Calculated properties

When the (001) surface of alpha-PdBi2 in C2/m (ending in Bi over Bi and Pd) is calculated with DFT-r2SCAN, the surface formation energy is 0.41 J/m^2.
When a (010) slab of MgZn3O4 in Pmn2_1 (top layer Zn2O2, then MgZnO2) is calculated with DFT-r2SCAN, the surface formation energy is 1.15 J/m^2.
We ran DFT-r2SCAN on a (0001) slab of Ca2PdAuAs2 in P-6m2 (top layer half a layer of AuAs, then Ca) and found that its surface formation energy is 1.06 J/m^2.
When a (110) slab of Ba8IrO2 in C2/m (top layer Ba, then Ba and O) is calculated with r2SCAN+rVV10, the surface formation energy is 0.30 J/m^2.
When a (111) slab of cubic Laves phase CaPd2 (top layer half a layer of Pd, then Ca) is calculated with DFT-r2SCAN, the surface formation energy is 1.23 J/m^2.
We ran r2SCAN+rVV10 on the (10-12) surface of Ni2RhTe6 in P-31m (ending in half a plane of Te over Ni, 2 Te and Rh) and found that its surface formation energy is 0.62 J/m^2.
We ran r2SCAN+rVV10 on the (101) surface of Ba2As in I4/mmm (ending in half a plane of Ba over As) and found that its surface formation energy is 0.51 J/m^2.
When a (001) slab of tetragonal spinel LiZnNbO4 (top layer half a layer of Zn, then O) is calculated with DFT-r2SCAN, the surface formation energy is 1.04 J/m^2.
We ran DFT-r2SCAN on a (0001) slab of Zr5Al3 in P6_3/mcm (top layer half a layer of Zr, then Zr3Al3) and found that its surface formation energy is 1.71 J/m^2.
We ran DFT-r2SCAN on the (10-14) surface of Ti2CN in R-3m (ending in Ti2CN over Ti2CN) and found that its surface formation energy is 1.57 J/m^2.
We ran r2SCAN+U on the (001) surface of WOF3 in P212121 (ending in half a plane of F over W) and found that its surface formation energy is 0.34 J/m^2.
When a (110) slab of α-Mg2P2O7 in P2_1/c (top layer O, then 3 O) is calculated with DFT-r2SCAN, the surface formation energy is 0.67 J/m^2.